Computed values

| crystal | case | theory | remark | thermochemical threshold at 0 K [eV] |
|---|---|---|---|---|
| gas-phase ion-pair formation e⁻ + Fe(C4H6)(CO) → Fe(CO)⁻ + 1,3-C4H6⁺ + e⁻ | ligand: butadiene | CCSD(T)//ωB97X-D3(BJ) | not checked against measurements; some of this molecule's thresholds have a large triples correction | 10.45 |
| the gas-phase dissociative ionization e⁻ + Me2S2 → SMe⁺ (rearranged) + SMe + 2 e⁻ | parent molecule: dimethyl disulfide | PBE0-D3(BJ)//ωB97X-D3(BJ) | not checked against measurements | 10.71 |
| gas-phase ion-pair formation e⁻ + MgCp(CF3) → MgCp⁺ + CF3⁻ + e⁻ | - | PBE0-D3(BJ)//ωB97X-D3(BJ) | not checked against measurements | 7.87 |
| gas-phase dissociative electron attachment e⁻ + PMe2(SiMe3) → PMe2⁻ + SiMe3 | - | r²SCAN-D4//ωB97X-D3(BJ) | not checked against measurements | 2.36 |
| gas-phase dissociative electron attachment e⁻ + SbCl2(NEt2) → SbCl2 + NEt2⁻ | - | PBE0-D3(BJ)//ωB97X-D3(BJ) | not checked against measurements | 1.70 |
| gas-phase ion-pair formation e⁻ + Ti(iPr)Cl3 → Ti(iPr)Cl2⁺ + Cl⁻ + e⁻ | - | CCSD(T)//ωB97X-D3(BJ) | not checked against measurements; some of this molecule's thresholds have a large triples correction | 8.24 |
| gas-phase dissociative electron attachment e⁻ + YCl2(OiPr) → YCl2⁻ + OiPr | - | CCSD(T)//ωB97X-D3(BJ) | not checked against measurements | 3.62 |
| gas-phase ion-pair formation e⁻ + PH2(SMe) → PH2⁻ + SMe⁺ (rearranged) + e⁻ | - | CCSD(T)//ωB97X-D3(BJ) | not checked against measurements | 9.34 |
| gas-phase dissociative ionization e⁻ + ZrCp(NMe2) → ZrCp + NMe2⁺ (rearranged) + 2 e⁻ | - | PBE0-D3(BJ)//ωB97X-D3(BJ) | not checked against measurements; a ground state's spin is unsure | 9.53 |
| gas-phase dissociative ionization e⁻ + Pt(CO)2(PMe3) → Pt(CO)2⁺ + PMe3 + 2 e⁻ | - | ωB97M-V//ωB97X-D3(BJ) | not checked against measurements; far from the other functionals | 10.10 |
| the gas-phase dissociative ionization e⁻ + TeMe(OtBu) → Te(OtBu) + CH3⁺ + 2 e⁻ | - | PBE0-D3(BJ)//ωB97X-D3(BJ) | not checked against measurements | 12.20 |
| gas-phase dissociative ionization e⁻ + SeMe(OSiMe3) → SeMe⁺ + OSiMe3 + 2 e⁻ | - | ωB97M-V//ωB97X-D3(BJ) | not checked against measurements | 11.60 |
| gas-phase dissociative electron attachment e⁻ + ScH(NMe2)2 → Sc(NMe2)2⁻ + H | - | r²SCAN-D4//ωB97X-D3(BJ) | not checked against measurements | 2.66 |
| the gas-phase dissociative electron attachment e⁻ + Hnacnac → CH3NC(CH3)CHC(CH3)NH + CH3⁻ | parent molecule: N,N'-dimethyl-2,4-pentanediimine (enamine) | CCSD(T)//ωB97X-D3(BJ) | not checked against measurements | 3.02 |
| gas-phase dissociative ionization e⁻ + Mn(OH)(hfac) → Mn(OH)⁺ + hfac + 2 e⁻ | hfac: hexafluoroacetylacetonato | PBE0-D3(BJ)//ωB97X-D3(BJ) | not checked against measurements | 12.08 |
| gas-phase dissociative ionization e⁻ + ScCp2H → ScCp2 + H⁺ + 2 e⁻ | - | PBE0-D3(BJ)//ωB97X-D3(BJ) | not checked against measurements | 16.36 |
| gas-phase dissociative ionization e⁻ + Mo(NtBu)(NH2) → Mo(NH2) + NtBu⁺ (rearranged) + 2 e⁻ | - | CCSD(T)//ωB97X-D3(BJ) | not checked against measurements; a structure keeps a stray imaginary mode | 11.14 |
| gas-phase dissociative ionization e⁻ + SbCl2(OSiMe3) → SbCl2⁺ + OSiMe3 + 2 e⁻ | - | CCSD(T)//ωB97X-D3(BJ) | not checked against measurements | 12.29 |
| dissociative electron ionisation of isolated Y(OAc)3 (products: Y(OAc)2, rearranged OAc⁺, 2 e⁻) | - | PBE0-D3(BJ)//ωB97X-D3(BJ) | not checked against measurements | 13.75 |
| gas-phase dissociative electron attachment e⁻ + CrCp(NH2) → CrCp + NH2⁻ | - | r²SCAN-D4//ωB97X-D3(BJ) | not checked against measurements | 3.20 |
| gas-phase dissociative ionization e⁻ + SeCl(NEt2) → SeCl + NEt2⁺ (rearranged) + 2 e⁻ | - | B2GP-PLYP-D3(BJ)//ωB97X-D3(BJ) | not checked against measurements | 7.42 |
| gas-phase dissociative ionization e⁻ + SiMe3(OAc) → SiMe3⁺ + OAc + 2 e⁻ | - | CCSD(T)//ωB97X-D3(BJ) | not checked against measurements | 11.61 |
| gas-phase dissociative ionization e⁻ + SiF(NMe2)2 → SiF(NMe2) + NMe2⁺ (rearranged) + 2 e⁻ | - | r²SCAN-D4//ωB97X-D3(BJ) | not checked against measurements | 7.92 |
| gas-phase dissociative electron attachment e⁻ + SnH2(NMe2)2 → SnH2(NMe2) + NMe2⁻ | - | CCSD(T)//ωB97X-D3(BJ) | not checked against measurements | 2.07 |
| gas-phase dissociative electron attachment e⁻ + MoCpH(CO) → MoCpH⁻ + CO | - | CCSD(T)//ωB97X-D3(BJ) | not checked against measurements; some of this molecule's thresholds have a large triples correction | 0.96 |
| gas-phase dissociative electron attachment e⁻ + CoH(cod) → CoH⁻ + cod | cod: 1,5-cyclooctadiene | PBE0-D3(BJ)//ωB97X-D3(BJ) | not checked against measurements; a ground state's spin is unsure | 1.04 |
| gas-phase dissociative electron attachment e⁻ + In(OH)(Me-amd)2 → In(OH)(Me-amd) + Me-amd⁻ | Me-amd: N,N'-dimethylacetamidinato | r²SCAN-D4//ωB97X-D3(BJ) | not checked against measurements | 1.45 |
| the gas-phase dissociative ionization e⁻ + TiH(iPr)3 → TiH(iPr)2⁺ + iPr + 2 e⁻ | - | PBE0-D3(BJ)//ωB97X-D3(BJ) | not checked against measurements | 7.78 |
| gas-phase dissociative electron attachment e⁻ + SiCl3(OSiMe3) → SiCl2(OSiMe3) + Cl⁻ | - | CCSD(T)//ωB97X-D3(BJ) | not checked against measurements | 1.32 |
| the gas-phase dissociative electron attachment e⁻ + LaCl2(OtBu) → LaCl2 + OtBu⁻ | - | ωB97M-V//ωB97X-D3(BJ) | not checked against measurements | 3.39 |
| the gas-phase ion-pair formation e⁻ + Zr(NMe2)(OH)3 → Zr(OH)3⁻ + NMe2⁺ (rearranged) + e⁻ | - | r²SCAN-D4//ωB97X-D3(BJ) | not checked against measurements | 9.27 |
| gas-phase dissociative ionization e⁻ + Sb(OH)(OiPr)2 → Sb(OiPr)2⁺ + OH + 2 e⁻ | - | r²SCAN-D4//ωB97X-D3(BJ) | not checked against measurements | 10.37 |